DFT results

We ran harmonic transition-state theory on rev-vdW-DF2 on the reaction Al(CH3CH(CH2)CH3)(hfac)* → Al(CH3CH(CH2)CH3)* + hfac* on Al/Cu-terminated η2-CuAl(001) (axes b < c < a) (hfac: hexafluoroacetylacetonate) (remark: this method missed its lab check on barriers; a lower path, on which other bonds change too, may exist; further bonds break past the saddle) and found that its log10 k_fwd (s⁻¹) at 200 °C is -5.3, its log10 k_fwd (s⁻¹) at 300 °C is -1.9, its log10 k_fwd (s⁻¹) at 400 °C is 0.5 and its lg(k_rev/s⁻¹) at 300 °C, site-normalised, unit coverages is 7.9.

We ran harmonic transition-state theory on r²SCAN+rVV10//rev-vdW-DF2 on Mo(NH3)(PF3)3* → Mo(NH3)(PF3)2* + PF3* on the Mo/N-terminated β-Mo2N(001) surface (remark: the same calculation in rev-vdW-DF2 missed its lab check on barriers; a lower path, on which other bonds change too, may exist; only an estimate, as no saddle converged) and found that its log10 k_fwd (s⁻¹) at 200 °C is 6.6, its log10 k_fwd (s⁻¹) at 300 °C is 7.7, its log10 k_fwd (s⁻¹) at 400 °C is 8.4 and its lg(k_rev/s⁻¹) at 300 °C, site-normalised, unit coverages is 3.6.

We ran harmonic transition-state theory on r²SCAN+rVV10//rev-vdW-DF2 on the surface step Al(N(CH3)2)(EtCp)* → Al(N(CH3)2)* + EtCp* on the Al/Ru-terminated RuAl(110) surface (remark: the same calculation in rev-vdW-DF2 missed its lab check on barriers; an adsorbate's ring lies on the surface, and has nearly left its metal; the barrier may be far too high, as the top wasn't joined to the reactant; no saddle, as the path falls straight to the products; the slab's lower magnetic state isn't used) and found that its log10 k_fwd (s⁻¹) at 200 °C is 12.9, its log10 k_fwd (s⁻¹) at 300 °C is 13.1 and its log10 k_fwd (s⁻¹) at 400 °C is 13.1.

We ran harmonic transition-state theory on optB88-vdW//rev-vdW-DF2 on the reaction Al(Me-amd)(C2H5)2* → Al(Me-amd)(C2H5)* + C2H5* on Al-terminated Ni2Al3(10-11) (Me-amd: N,N'-dimethylacetamidinate) (remark: the same calculation in rev-vdW-DF2 missed its lab check on barriers; further bonds break past the saddle) and found that its log10 k_fwd (s⁻¹) at 200 °C is 5.4, its log10 k_fwd (s⁻¹) at 300 °C is 6.9, its log10 k_fwd (s⁻¹) at 400 °C is 8.0, its lg(k_rev/s⁻¹) at 300 °C, site-normalised, unit coverages is -1.4 and its log10 of the reactive sticking coefficient at 300 °C is 0.0.

When the reaction IrCp(CO)2* → Ir(cyclo[CCHCHCHCH])(CO)2* + H* on Ir(100) is calculated with harmonic transition-state theory on rev-vdW-DF2 (remark: this method missed its lab check on barriers; an adsorbate's ring lies on the surface, and has nearly left its metal; it probably has a faster way to split), the log10 k_fwd (s⁻¹) at 200 °C is 6.8, the log10 k_fwd (s⁻¹) at 300 °C is 7.9, the log10 k_fwd (s⁻¹) at 400 °C is 8.7 and the lg(k_rev/s⁻¹) at 300 °C, site-normalised, unit coverages is 1.0.

When the elementary step Pt(CH2CHCH2)2* → Pt(CH2CHCH2)(CH2CHCH)* + H* on the I-precovered (5.7 per nm²) Si-terminated PtSi(011) surface, axes b < a < c (1.58 nm² cell) is calculated with harmonic transition-state theory on optB88-vdW//rev-vdW-DF2 (remark: the same calculation in rev-vdW-DF2 missed its lab check on clean surfaces' barriers; the surface itself rearranges; the layer rearranges into a higher form than its reference, and a lower one may exist; an adsorbed state may be short-lived; only an estimate, as no saddle converged; may be too fast, as any rise to the separated fragments isn't counted), the log10 k_fwd (s⁻¹) at 200 °C is 2.7, the log10 k_fwd (s⁻¹) at 300 °C is 4.5 and the log10 k_fwd (s⁻¹) at 400 °C is 5.8.

When the reaction Ru(MeCp)2* → Ru(cyclo[C(CH2)CHCHCHCH])(MeCp)* + H* on Ru(0001) precovered with 7.5 O per nm² (1.59 nm² cell) is calculated with harmonic transition-state theory on r²SCAN+rVV10//rev-vdW-DF2 (remark: the same calculation in rev-vdW-DF2 missed its lab check on clean surfaces' barriers; the barrier may be too high, as the path starts above the reactants' lowest state; may be too fast, as any rise to the separated fragments isn't counted), the log10 k_fwd (s⁻¹) at 200 °C is 5.0, the log10 k_fwd (s⁻¹) at 300 °C is 6.3 and the log10 k_fwd (s⁻¹) at 400 °C is 7.3.

We ran harmonic transition-state theory on r²SCAN+rVV10//rev-vdW-DF2 on the reaction Si2H6* → SiH3SiH2* + H* on Si-terminated tetragonal WSi2(112) precovered with 8.0 Cl per nm² (1.24 nm² cell) (remark: the same calculation in rev-vdW-DF2 missed its lab check on clean surfaces' barriers; the surface itself rearranges; the layer has a lower arrangement that the search missed; the saddle has no imaginary mode on a rigid slab; may include a further rebuilding of the surface) and found that its log10 k_fwd (s⁻¹) at 200 °C is 5.3, its log10 k_fwd (s⁻¹) at 300 °C is 6.1 and its log10 k_fwd (s⁻¹) at 400 °C is 6.7.

When the reaction Cu(hfac)(vtms)* → Cu(vtms)* + hfac* on Al-terminated θ-CuAl2(001) precovered with 1.6 CH3CH(CH2)CH3 per nm² (1.83 nm² cell, hfac: hexafluoroacetylacetonate, vtms: vinyltrimethylsilane, SiC5H12) is calculated with harmonic transition-state theory on r²SCAN+rVV10//rev-vdW-DF2 (remark: the same calculation in rev-vdW-DF2 missed its lab check on clean surfaces' barriers; the layer has a lower arrangement that the search missed; may be too fast, as any rise to the separated fragments isn't counted), the log10 k_fwd (s⁻¹) at 200 °C is 9.1, the log10 k_fwd (s⁻¹) at 300 °C is 9.7, the log10 k_fwd (s⁻¹) at 400 °C is 10.2 and the log10 of the probability of reaction per impinging gas molecule at 300 °C, provided the layer does not block it is 0.0.

When the elementary step SiIN(C(CH3)(NCH3))(CH3)* → SiI* + Me-amd* on Ni/Si-terminated NiSi(010), axis setting b < a < c (Me-amd: N,N'-dimethylacetamidinate) is calculated with harmonic transition-state theory on RPBE//rev-vdW-DF2 (remark: the barrier may be too low, as DFT didn't follow the whole path), the log10 k_fwd (s⁻¹) at 200 °C is 9.4, the log10 k_fwd (s⁻¹) at 300 °C is 9.9, the log10 k_fwd (s⁻¹) at 400 °C is 10.2 and the lg(k_rev/s⁻¹) at 300 °C, site-normalised, unit coverages is 1.8.

When the reaction SiH3Cl* → SiH3* + Cl* on Si-terminated NiSi2(111) precovered with 5.2 CH2CHCH2 per nm² (1.15 nm² cell) is calculated with harmonic transition-state theory on optB88-vdW//rev-vdW-DF2 (remark: the same calculation in rev-vdW-DF2 missed its lab check on clean surfaces' barriers; the surface itself rearranges; the layer has a lower arrangement that the search missed; the layer rearranges into a higher form than its reference, and a lower one may exist; the search may have missed a lower arrangement of the layer; only an estimate, as no saddle converged), the log10 k_fwd (s⁻¹) at 200 °C is -13.6, the log10 k_fwd (s⁻¹) at 300 °C is -9.3, the log10 k_fwd (s⁻¹) at 400 °C is -6.3 and the lg(k_rev/s⁻¹) at 300 °C, site-normalised, unit coverages is -10.1.

We ran harmonic transition-state theory on RPBE//rev-vdW-DF2 on CH3CH2I* → CH3CHI* + H* on Mo(110) precovered with 4.5 N(CH3)2/nm² (1.12 nm² cell) (remark: the program warned about an electronic state; the layer rearranges into a higher form than its reference, and a lower one may exist; may be too fast, as any rise to the separated fragments isn't counted; a reactant or product has no intact minimum; further bonds break past the saddle; the reactant is unbound in this method, so this means little) and found that its log10 k_fwd (s⁻¹) at 200 °C is -14.4, its log10 k_fwd (s⁻¹) at 300 °C is -9.9 and its log10 k_fwd (s⁻¹) at 400 °C is -6.7.

We ran harmonic transition-state theory on optB88-vdW//rev-vdW-DF2 on the dissociation of adsorbed Nb(CH3)3Cl2 into adsorbed Nb(CH3)3Cl and Cl on the I-covered, Si-terminated NbSi2(10-12) surface (5.2 I nm⁻²) (1.53 nm² cell) (remark: the same calculation in rev-vdW-DF2 missed its lab check on clean surfaces' barriers; the surface itself rearranges; the layer rearranges into a higher form than its reference, and a lower one may exist; may be too fast, as any rise to the separated fragments isn't counted) and found that its log10 k_fwd (s⁻¹) at 200 °C is -15.4, its log10 k_fwd (s⁻¹) at 300 °C is -11.5, its log10 k_fwd (s⁻¹) at 400 °C is -8.7 and its log10 of the probability of reaction per impinging gas molecule at 300 °C, provided the layer does not block it is -21.4.

We ran harmonic transition-state theory on r²SCAN+rVV10//rev-vdW-DF2 on the reaction AlH3(N(CH3)3)* → AlH2(N(CH3)3)* + H* on Al-terminated Al3Ti(110) precovered with 17.9 Ti per nm² (1.4 nm² cell) (remark: the same calculation in rev-vdW-DF2 missed its lab check on clean surfaces' barriers; may include the slab's own magnetism; the program warned about an electronic state; an adsorbed state may be short-lived; it may split as it lands; the surface itself rearranges; may be too fast, as any rise to the separated fragments isn't counted) and found that its log10 k_fwd (s⁻¹) at 200 °C is 13.0, its log10 k_fwd (s⁻¹) at 300 °C is 13.1 and its log10 k_fwd (s⁻¹) at 400 °C is 13.1.

When the reaction Ti(N(CH3)2)3(Cp)* → Ti(N(CH3)2)3* + (Cp)* on Si-terminated C54-TiSi2(111) precovered with 13.2 H per nm² (1.82 nm² cell) is calculated with harmonic transition-state theory on rev-vdW-DF2 (remark: this method missed its lab check on clean surfaces' barriers; the surface itself rearranges; the layer rearranges into a lower form than its reference; counts from the reactant's rearranged layer; the top may be too high, as its layer is in a higher form than the reactant's; the search may have missed a lower arrangement of the layer; may include a further rebuilding of the surface; may be too fast, as any rise to the separated fragments isn't counted), the log10 k_fwd (s⁻¹) at 200 °C is -3.4, the log10 k_fwd (s⁻¹) at 300 °C is -0.5 and the log10 k_fwd (s⁻¹) at 400 °C is 1.5.

When the reaction ZrCpCl* → Zr(Cp)* + Cl* on Al-terminated D023-ZrAl3(110) is calculated with harmonic transition-state theory on optB88-vdW//rev-vdW-DF2 (remark: the same calculation in rev-vdW-DF2 missed its lab check on barriers), the log10 k_fwd (s⁻¹) at 200 °C is 7.5, the log10 k_fwd (s⁻¹) at 300 °C is 8.5, the log10 k_fwd (s⁻¹) at 400 °C is 9.2 and the lg(k_rev/s⁻¹) at 300 °C, site-normalised, unit coverages is 7.4.

When the surface reaction Rh(CH2CHCH2)* + O* ⟶ Rh(CH2CHCH)* + OH* on the Rh(100) slab is calculated with harmonic transition-state theory on rev-vdW-DF2 (remark: this method missed its lab check on barriers), the 200 °C forward rate constant per site at unit coverages, log10(k/s⁻¹) is 3.9, the 300 °C forward rate constant per site at unit coverages, log10(k/s⁻¹) is 5.3, the 400 °C forward rate constant per site at unit coverages, log10(k/s⁻¹) is 6.4 and the lg(k_rev/s⁻¹) at 300 °C, site-normalised, unit coverages is 4.7.

When the surface reaction cyclo[CCHCHCHCHCH](a) → CHCHCHCHCCH(a) on the W(110) facet is calculated with harmonic transition-state theory on optB88-vdW//rev-vdW-DF2 (remark: the same calculation in rev-vdW-DF2 missed its lab check on barriers), the log10 k_fwd (s⁻¹) at 200 °C is 5.5, the log10 k_fwd (s⁻¹) at 300 °C is 6.8, the log10 k_fwd (s⁻¹) at 400 °C is 7.7 and the lg(k_rev/s⁻¹) at 300 °C is -4.2.

We ran harmonic transition-state theory on rev-vdW-DF2 on the elementary step Co(CO)3(NO)* ⟶ Co(CO)2(NO)* + CO* on CoSi2(111) (Si termination) precovered with 3.6 CO/nm² (1.12 nm² cell) (remark: this method missed its lab check on clean surfaces' barriers; may be too fast, as any rise to the separated fragments isn't counted) and found that its log10 k_fwd (s⁻¹) at 200 °C is 7.9, its log10 k_fwd (s⁻¹) at 300 °C is 8.8 and its log10 k_fwd (s⁻¹) at 400 °C is 9.4.

When H–P bond cleavage in adsorbed PH, leaving H* and P*, on NiAl(100) with Al termination is calculated with harmonic transition-state theory on optB88-vdW//rev-vdW-DF2 (remark: the same calculation in rev-vdW-DF2 missed its lab check on barriers), the log10 k_fwd (s⁻¹) at 200 °C is 5.5, the log10 k_fwd (s⁻¹) at 300 °C is 6.8, the log10 k_fwd (s⁻¹) at 400 °C is 7.7 and the lg(k_rev/s⁻¹) at 300 °C, site-normalised, unit coverages is 0.5.

We ran harmonic transition-state theory on rev-vdW-DF2 on the dissociation of adsorbed SiCl2CH3 into adsorbed SiClCH3 and Cl on Mo/Si-terminated tetragonal MoSi2(110) (remark: this method missed its lab check on barriers) and found that its log10 k_fwd (s⁻¹) at 200 °C is 12.2, its log10 k_fwd (s⁻¹) at 300 °C is 12.3, its log10 k_fwd (s⁻¹) at 400 °C is 12.5 and its lg(k_rev/s⁻¹) at 300 °C, site-normalised, unit coverages is 10.1.

We ran harmonic transition-state theory on optB88-vdW//rev-vdW-DF2 on the fragmentation CH2OH(a) → CH2(a) + OH(a) on (210)-oriented HfSi with silicon termination (axis convention b < c < a) (remark: the same calculation in rev-vdW-DF2 missed its lab check on barriers) and found that its log10 k_fwd (s⁻¹) at 200 °C is 10.7, its log10 k_fwd (s⁻¹) at 300 °C is 11.2, its log10 k_fwd (s⁻¹) at 400 °C is 11.5 and its lg(k_rev/s⁻¹) at 300 °C, site-normalised, unit coverages is -5.9.

We ran harmonic transition-state theory on RPBE//rev-vdW-DF2 on the reaction Mo(PF3)* → Mo* + PF3* on Si-terminated Mo5Si3(110) (remark: a ligand is bound by another atom than usual) and found that its log10 k_fwd (s⁻¹) at 200 °C is 1.1, its log10 k_fwd (s⁻¹) at 300 °C is 3.2 and its log10 k_fwd (s⁻¹) at 400 °C is 4.6.

When the loss of one H atom from adsorbed CH3C(CH2)O to the Pt(111) surface, leaving CH3C(CH)O* and H* is calculated with harmonic transition-state theory on RPBE//rev-vdW-DF2, the log10 k_fwd (s⁻¹) at 200 °C is 6.6, the log10 k_fwd (s⁻¹) at 300 °C is 7.7, the log10 k_fwd (s⁻¹) at 400 °C is 8.5 and the lg(k_rev/s⁻¹) at 300 °C, site-normalised, unit coverages is 6.7.

We ran harmonic transition-state theory on r²SCAN+rVV10//rev-vdW-DF2 on the surface reaction SiH3Cl(a) → SiH3(a) + Cl(a) on the Si termination of TaSi2(10-12) in the presence of 11.8 preadsorbed Si atoms per nm² (1.53 nm² cell) (remark: the same calculation in rev-vdW-DF2 missed its lab check on clean surfaces' barriers) and found that its log10 k_fwd (s⁻¹) at 200 °C is 7.2, its log10 k_fwd (s⁻¹) at 300 °C is 8.0, its log10 k_fwd (s⁻¹) at 400 °C is 8.5, its lg(k_rev/s⁻¹) at 300 °C, site-normalised, unit coverages is -3.6 and its log10 of the reactive sticking coefficient at 300 °C is -3.9.

We ran harmonic transition-state theory on RPBE//rev-vdW-DF2 on the reaction Si2Cl6* → 2 SiCl3* on Co/Si-terminated CoSi(100) precovered with 2.6 acac per nm² (1.56 nm² cell, acac: acetylacetonate) (remark: a lower path, on which other bonds change too, may exist; may be too fast, as any rise to the separated fragments isn't counted; the reactant is unbound in this method, so this means little) and found that its log10 k_fwd (s⁻¹) at 200 °C is -29.1, its log10 k_fwd (s⁻¹) at 300 °C is -22.0 and its log10 k_fwd (s⁻¹) at 400 °C is -17.0.

We ran harmonic transition-state theory on r²SCAN+rVV10//rev-vdW-DF2 on the reaction Al(CH3)2Cl* → Al(CH3)Cl* + CH3* on Al-terminated γ-TiAl(110) precovered with 17.5 Al per nm² (1.37 nm² cell) (remark: the same calculation in rev-vdW-DF2 missed its lab check on clean surfaces' barriers; an adsorbed state may be short-lived; the barrier may be too high, as the path starts above the reactants' lowest state; the slab's lower magnetic state isn't used; may be too fast, as any rise to the separated fragments isn't counted) and found that its log10 k_fwd (s⁻¹) at 200 °C is 6.5, its log10 k_fwd (s⁻¹) at 300 °C is 7.4 and its log10 k_fwd (s⁻¹) at 400 °C is 8.1.

When the surface reaction SiH2Cl2(a) → SiHCl2(a) + H(a) on the Si termination of Mo3Si(110) in the presence of 8.9 preadsorbed Si atoms per nm² (1.35 nm² cell) is calculated with harmonic transition-state theory on optB88-vdW//rev-vdW-DF2 (remark: the same calculation in rev-vdW-DF2 missed its lab check on clean surfaces' barriers), the log10 k_fwd (s⁻¹) at 200 °C is 7.6, the log10 k_fwd (s⁻¹) at 300 °C is 8.2, the log10 k_fwd (s⁻¹) at 400 °C is 8.7, the lg(k_rev/s⁻¹) at 300 °C, site-normalised, unit coverages is 2.2 and the log10 of the reactive sticking coefficient at 300 °C is -2.9.

When the surface reaction CH3C(N)NCH2O* + O* ⟶ CH3C(N)NCHO* + OH* on the Cu(111) slab is calculated with harmonic transition-state theory on rev-vdW-DF2 (remark: this method missed its lab check on barriers), the 200 °C forward rate constant per site at unit coverages, log10(k/s⁻¹) is 5.2, the 300 °C forward rate constant per site at unit coverages, log10(k/s⁻¹) is 6.5, the 400 °C forward rate constant per site at unit coverages, log10(k/s⁻¹) is 7.5 and the lg(k_rev/s⁻¹) at 300 °C, site-normalised, unit coverages is -3.0.

When the reaction Hf(HN(CH3)2)(N(CH3)2)Cp(NH)* → Hf(N(CH3)2)Cp(NH)* + HN(CH3)2* on Hf/N-terminated HfN(100) is calculated with harmonic transition-state theory on rev-vdW-DF2 (remark: this method missed its lab check on barriers), the log10 k_fwd (s⁻¹) at 200 °C is 12.4, the log10 k_fwd (s⁻¹) at 300 °C is 12.6, the log10 k_fwd (s⁻¹) at 400 °C is 12.7 and the lg(k_rev/s⁻¹) at 300 °C, site-normalised, unit coverages is 1.3.